Calculated properties

SiOC(CH3)(CHC(CH3)(O)) adsorbed on Ru(0001) | rev-vdW-DF2 (remark: some starts fell apart, so it may be short-lived) | closest C(ads)–Ru(surf) contact: 2.17 angstrom | closest O(ads)–Ru(surf) contact: 2.19 angstrom | closest Si(ads)–Ru(surf) contact: 2.31 angstrom | maximum C–C bond distance in the adsorbate: 1.51 angstrom | d_max(C-O) within the adsorbate: 1.44 angstrom | O–Si bond length in the adsorbate: 1.67 angstrom